Simulation summary

Crystal, Case, Method, Remark, Segregation energy from the film's middle (negative if favorable) [eV per Be]
T-phase (P42/nmc) HfO₂ (101) film with 6 layers of metal ions and vacuum on both sides, "indexed using lattice constants 3.6 × 3.6 × 5.2 Å, uncoated, 1 V_O and 1 Hf-site Be per lateral cell of 45 Å², dopants confined to the second cation plane from the top", r2SCAN+rVV10, this method missed its lab check; the doped film is only metastable; the doped film is only metastable with the dopants in the middle, -1.524